crystal & space group & system & expt. & method & remark & result \\
\hline
Mg$_{4}$I$_{3}$Br$_{5}$ & - & isolated sheet & - & PBEsol & doubtful: the cell and its end members may not have kept one structure & mixing energy relative to isostructural MgI$_{2}$ and MgBr$_{2}$ sheets 9.620 meV per atom \\
NbMoSe$_{4}$ & P$\bar{6}$m2, #187 & Ta incorporated on the Mo sublattice ($\mathrm{Ta_{Mo}}$), 1 in 4 & - & PBE+D3(BJ) & - & unit-cell parameter a 3.377 Å; cell length c 12.22 Å; mean dopant–neighbour distance over the 6 closest atoms 2.571 Å; relative change in volume per atom 0.544 % \\
RuPd$_{2}$NiGe$_{2}$ & P$\bar{4}$m2, #115 & - & - & MACE-MPA-0 (machine-learned potential) & - & cell volume per atom 15 Å^3/atom \\
LaYTe$_{6}$ & - & neutral Te monovacancy ($\mathrm{V_{Te}}$) (next to 2 La and 4 Te) in a sheet, 32-atom cell & - & PBEsol & - & density of states within about 0.4 eV of the Fermi energy 0.249 states/eV per atom \\
Pd4Si3Ge & R3 & - & - & r²SCAN & doubtful: the average over energy may be far from the value at the Fermi level itself, and can even change the other way & density of states within about 0.4 eV of the Fermi energy 0.349 states/eV per atom \\
rock-salt LaTe & - & - & - & RPBE & - & density of states within about 0.2 eV of the Fermi energy 0.591 states/eV per atom; mean Fermi speed 8.112 10⁵ m/s \\
CsRbClI & P4mm, #99 & neutral Cl antisite on the I site ($\mathrm{Cl_{I}}$), 32-atom cell, from the pure elements & - & PET-OMat-S (machine-learned potential) & - & E$_{f}$ -1.0 eV \\
rock-salt HfC & Fm-3m & - & - & LDA & - & density of states within about 0.4 eV of the Fermi energy 0.145 states/eV per atom \\
Ta$_{2}$NbN$_{3}$ & P$\bar{6}$2m, #189 & - & - & PBEsol & - & density of states within about 0.2 eV of the Fermi energy 0.127 states/eV per atom \\
Al & Fm-3m & (110) surface, 8.5 Å film & work function 4.28 eV (fcc, (110) face) & PBE+D3(BJ) & - & E$_{vac}$ − E$_{F}$ 4.0 eV \\
TiHfZrNbO8 & Pmmm & - & - & PBE & doubtful: the run may have ended in a false, metastable or unconverged electronic or spin state & highest spin magnetic moment among all atomic sites 0.000 μ_B \\
HfZrSnSe$_{6}$ & - & neutral Hf antisite on the Zr site ($\mathrm{Hf_{Zr}}$) in a sheet, 36-atom cell & - & HSE06@PBE & - & IP 6.2 eV \\
Si8Ge7Sn & Cm & neutral Sn-on-Si antisite (site 5 of 8), 48-atom cell & - & PBE & - & average outward relaxation of the first-neighbor shell around the defect 0.178 Å; largest displacement of a host atom 0.182 Å \\
B2 MgRh & - & neutral Mg monovacancy ($\mathrm{V_{Mg}}$), 32-atom cell, Mg-rich & - & PBE & - & E$_{f}$ 3.4 eV \\
Rh$_{2}$Al$_{9}$ & - & (001) thin film, about 9 Å thick & - & revPBE & - & density of states within about 0.2 eV of the Fermi energy 0.393 states/eV per atom \\
ScAlN2 & P3m1 & (11-20) surface, 6.7 Å film & - & HSE06 & - & computed electronic band gap 3.2 eV \\
InAl$_{2}$Ga$_{3}$N$_{6}$ & Pm, #6 & - & - & PET-MAD-S 1.6 (machine-learned potential) & - & cell volume per atom 12 Å^3/atom \\
Cd$_{4}$SnSiO$_{8}$ & F$\bar{4}$3m, #216 & In incorporated on the Cd sublattice ($\mathrm{In_{Cd}}$), 25% In & - & SCAN & doubtful & computed largest gap near E$_{F}$ 0.508 eV \\
MgZnSn$_{2}$O$_{6}$ & R3, #146 & neutral Zn monovacancy ($\mathrm{V_{Zn}}$), 40-atom cell & - & PBEsol & - & average outward relaxation of the first-neighbor shell around the defect 0.148 Å; largest displacement of a host atom 0.161 Å \\
Al$_{2}$PAs & P3m1, #156 & - & - & PBE & - & cell volume per atom 22 Å^3/atom \\
Al3BAs4 & R3m & (11-20) surface, 7.7 Å film & - & PBE & - & computed electronic band gap 0.9 eV \\
SnGe$_{2}$Si$_{5}$ & R3m, #160 & neutral Ge antisite on the Sn site ($\mathrm{Ge_{Sn}}$), 32-atom cell & - & PBE & - & computed highest occupied to lowest unoccupied eigenvalue gap 0.101 eV \\
Ta$_{2}$WS$_{6}$ & Cm, #8 & isolated sheet, 1 layer & - & vdW-DF-cx & - & computed electronic band gap 0.0 eV \\
Ga3AlN4 & P3m1 & (11-20) surface, 4.7 Å film & - & PBEsol & - & mean NN distance 1.856 Å; film thickness t from the outermost nuclear positions 3.257 Å; shortest interatomic contact 1.796 Å \\
Ru & - & (10-10) film, about 7 Å thick, with Pt for the outermost Ru & - & PW91 & doubtful & density of states within about 0.2 eV of the Fermi energy 1.196 states/eV per atom \\
Al$_{6}$PAs$_{5}$ & Pm, #6 & - & - & r²SCAN & - & E$_{f}$ -0.6 eV/atom \\
chalcopyrite CuInSe2 & I-42d & Sn substituting for In, 25% Sn & - & PBE & - & computed highest occupied to lowest unoccupied eigenvalue gap 0.000 eV \\
Sr$_{3}$CaHF$_{7}$ & Amm2, #38 & neutral Ca self-interstitial ($\mathrm{Ca_{i}}$), 24-atom cell, from the pure elements & - & SevenNet-l3i5 (machine-learned potential) & - & E$_{f}$ 3.1 eV \\
CdHg$_{2}$ZnTe$_{4}$ & I$\bar{4}$, #82 & Bi incorporated on the Cd sublattice ($\mathrm{Bi_{Cd}}$), 1 in 4 & - & PBEsol & - & unit-cell parameter a 6.442 Å; cell length c 12.89 Å; mean dopant–neighbour distance over the 4 closest atoms 3.024 Å; relative change in volume per atom 2.535 % \\
Si2CGe & P3m1 & As substituting for C (site 2 of 2), 1 in 8 & - & PET-MAD-S 1.6 (machine-learned potential) & - & substitution energy 0.2 eV \\
WSiC2 & P63mc & (11-20) surface, 6.2 Å film & - & PBE & - & E$_{vac}$ − E$_{F}$ 4.8 eV \\
Pb5S3SeTe & R3m & (11-20) surface, 6.4 Å film & - & PW91 & - & IP 4.4 eV \\